crystal, theory, remark, ΔE of reaction with adsorbates at infinite separation [eV]
Al(CH3)2(ads) → Al(CH3)(ads) + CH3(ads) on Ru(10-15), rev-vdW-DF2, this method puts whole depositions too far uphill, -0.45